Ag2In (space group Pnma), neutral In-on-Ag antisite (InAg) (site 1 of 2), supercell size: 24 atoms, chemical potential limit: Ag-rich; PBEsol; defect formation enthalpy ΔHf: 0.67 eV
NO2SrTa (space group I4cm), neutral O vacancy (VO), 40-atom supercell, referenced to the pure elements; PBEsol; defect formation enthalpy ΔHf: 6.21 eV
HfTa2MoC4 (space group I-4m2), neutral Mo vacancy, 32-atom cell, from the pure elements; r2SCAN; defect formation enthalpy ΔHf: 2.77 eV
CdCs2K2P2 (space group R-3m), neutral K-on-Cs antisite (KCs), 49-atom supercell, referenced to the pure elements; PET-MAD-S 1.6 (machine-learned potential); defect formation enthalpy ΔHf: 0.03 eV
NTi4 (space group Cmmm), neutral native N interstitial (N_i), supercell size: 30 atoms, chemical potential limit: Ti-rich; r2SCAN+rVV10; defect formation enthalpy ΔHf: -0.17 eV
ordered InP0.5As0.5 (space group Pmm2), neutral In vacancy (VIn) (site 3 of 5), 32-atom supercell, referenced to the pure elements; r2SCAN (remark: doubtful); defect formation enthalpy ΔHf: 3.95 eV
Cl6K4Mn (space group Im-3m), neutral Cl vacancy (VCl), 44-atom supercell, referenced to the pure elements; MACE-MPA-0 (machine-learned potential); defect formation enthalpy ΔHf: 2.83 eV
Mo2Se3Te (space group R3m), neutral Se vacancy (site 1 of 3), 24-atom cell, from the pure elements; r2SCAN+rVV10; defect formation enthalpy ΔHf: 3.27 eV
HInK (space group R-3m), neutral K vacancy (VK), 24-atom supercell, referenced to the pure elements; HSE06 (remark: doubtful: it includes the strain energy of another functional's geometry); defect formation enthalpy ΔHf: 0.92 eV
ordered InAs0.4Sb0.6 (space group C2/m), neutral O in an interstitial position (O_i), 30-atom supercell, referenced to the pure elements; HSE06 (remark: doubtful: it includes the strain energy of another functional's geometry); defect formation enthalpy ΔHf: -1.44 eV
LiO6ScTi2 (space group R3), neutral Sc-on-Li antisite (ScLi), 40-atom supercell, referenced to the pure elements; PBEsol; defect formation enthalpy ΔHf: -1.62 eV
Ba3MgY3Se8 (space group R-3m), neutral Se interstitial, 30-atom cell, from the pure elements; MACE-MPA-0 (machine-learned potential); defect formation enthalpy ΔHf: 0.13 eV